DFT results

Na₂SO₄·8H₂O in P1̄ was studied in r2SCAN+rVV10, where its electrons per atom (filled shells, H 1s) equals 0.4, its band centre from the valence band top (filled shells, H 1s) equals -6.12 eV, its electrons per atom (filled shells, S 3p) equals 1.2, its band centre from the valence band top (filled shells, S 3p) equals -5.56 eV, its electrons per atom (filled shells, O 2p) equals 5.0 and its band centre from the valence band top (filled shells, O 2p) equals -2.75 eV.